First-principles data

We ran optB88-vdW//rev-vdW-DF2 on the reaction Rh(CH2CHCHCH2)(Cp)* + H* → Rh(CH2CHCHCH2)* + CpH* on Rh(100) (remark: this method puts whole depositions too far uphill; an adsorbate's ring lies on the surface, and has nearly left its metal) and found that its reaction energy (each species adsorbed separately) is -0.18 eV.